formula & case & functional & magnitude of the imaginary frequency [cm-1] & total Hirshfeld charge on the first reactant's atoms [e] \\
\hline
the transition state of the gas-phase protolysis NbF4I + HI → NbF3I2 + HF & singlet path & ωB97X-D3(BJ) & 834 & -0.04 \\